Simulation summary

We ran r²SCAN with spin–orbit coupling on MoSeI (F-43m) and found that its valence-band split-off energy is 0.027 eV, its spin-splitting energy ΔE (VB) is 5 meV and its conduction-electron spin splitting is 0.00 meV.

When EuUI6 (#15) is calculated with r²SCAN+rVV10, the J_s is 0.29 T.